When HI adsorbate on a bare m-HfO₂(-111) slab (coverage 0.76 per nm², reacted: split into I (on Hf) and H (on O), 1 I-H bond opened) is calculated with RPBE-D3//r2SCAN+rVV10 (remark: not checked against measurements; other products may be lower), the reactive adsorption energy from the gas (negative if exothermic) is -1.87 eV.

We ran r2SCAN+rVV10 on the band of the torsion of OH bonded to Si (mixed with the rock of CH3 bonded to N; one mode per cell) at the reacting site after the step Hf-O-H* + Zr(NMe2)4 → Hf-O-Zr(NMe2)3* + HNMe2 (earlier: HfCl4 binds at O-H and loses Cl as HCl, then H2O replaces the grafted group's Cl with OH, releasing HCl (three times)) on (101) surface of α-cristobalite SiO₂ with 4.9 Q³ silanols/nm² (1.6 nm² cell) (remark: such values missed their lab check in r2SCAN+rVV10; the product may have lower forms) and found that its harmonic wavenumber is 1197 cm-1.